DFT results

TiAuAgCs2S4 (space group C222), under 1.5 GPa by DFT-HSE06 => calculated smallest direct gap 2.802 eV
NaInS2 (space group P3m1) by r²SCAN0 => calculated smallest direct gap 3.896 eV
Zn2Ba2Sb2O (space group P6_3/mmc) by DFT-r2SCAN => calculated smallest direct gap 1.003 eV
La4Ba3S9 (space group R3) by AM05 => calculated smallest direct gap 2.332 eV
Cd2SSe (space group R3m), -1.5% biaxial strain in the (0001) plane by HSEsol => calculated smallest direct gap 1.456 eV
SnHgAgCuS4 (space group I-4), (001) plane strained biaxially by +1.5% by DFT-HSE06 => calculated smallest direct gap 0.814 eV, energy relative to the unstrained cell 1.853 meV/atom, mean in-plane stress, positive in tension 0.914 GPa
anticotunnite lithium oxide, uniaxially strained by +1.6% along [100], zero transverse strain by DFT-HSE06 => calculated smallest direct gap 7.439 eV, energy relative to the unstrained cell 0.928 meV/atom, uniaxial stress, positive in tension 3.217 GPa
ScAcNa2Se4 (space group P2/m) by DFT-HSE06 => calculated smallest direct gap 2.604 eV
Ga7As5Sb2 (space group I-4m2), on the lattice of Al7As5Sb2 by CAM-B3LYP (remark: doubtful: the k-mesh, or the interpolation on it, may be too coarse) => calculated smallest direct gap 4.538 eV
AgK2OBr (space group P4/mmm), keeping the K2NaOBr lattice by DFT-HSE06 => calculated smallest direct gap 2.604 eV
Sc3BiS2Te4 (space group R3m) by rVV10 => calculated smallest direct gap 0.929 eV
CsSbTeO6 (space group P312) by DFT-HSE06 => calculated smallest direct gap 4.675 eV, hole mass (harmonic mean over directions) 2.190 m_e
MgZn3S2Te2 (space group R3m) by HISS+SOC => calculated smallest direct gap 1.472 eV
MgPbO2 (space group Pnma), under 8 GPa by DFT-PBEsol => calculated smallest direct gap 1.846 eV
LuLiC2O6 (space group R-3) by DFT-HSE06 => calculated smallest direct gap 7.103 eV
PbCaAg2Br6 (space group R3), keeping the Na2CaPbBr6 lattice by DFT-HSE06 => calculated smallest direct gap 3.971 eV